Within GGA-PBEsol, rhombohedral Bi2SbTe (space group R-3m) is found to have a DOS within ~0.2 eV of EF of 0.655 states/eV per atom and an average Fermi velocity of 10.01 10⁵ m/s.
Within HSE06 hybrid DFT, the neutral Al self-interstitial in trigonal Ir2Al3 (space group P-3m1) (supercell size: 45 atoms, chemical potential limit: Al-rich) (remark: doubtful: it includes the strain energy of another functional's geometry) is found to have a defect formation enthalpy ΔHf of -1.34 eV.